We ran r2SCAN on BaSn2F6 in C2/c and found that its K_0 is 26 GPa.

When Zr3Al2 in P4/mbm is calculated with r2SCAN, the K_0 is 112 GPa.

We ran r2SCAN+U on Sr3Fe2IrO9 in P-3m1 and found that its K_0 is 157 GPa.

When Ag2CdGeTe4 in I-4 is calculated with r2SCAN+rVV10, the K_0 is 46 GPa.